Calculated properties

GW (G0W0 from r²SCAN) predicts that an ultrathin sheet of OSSb2Se (C2/m, monoclinic) (1 layer) has a calculated band gap of 3.25 eV.

HSEsol gives Zr<sub>2</sub>AlC(11-20) surface (R-3m, No. 166) (8.2 Å film) a calculated band gap of 0.00 eV.